When a vacancy on the Al sublattice in AlN (aluminum nitride) (charge -1, spin 1, about Cs symmetry, nucleus: Al with 4 N at 1.87 to 1.93 Å, 1.87 Å from the atom with the most spin, mean of 2 alike) is calculated with r2SCAN on HSE06 geometries, the ²⁷Al C<sub>Q</sub> is 6.13 MHz and the spin-up minus spin-down electron count in the atom's Voronoi cell is -0.004 electrons.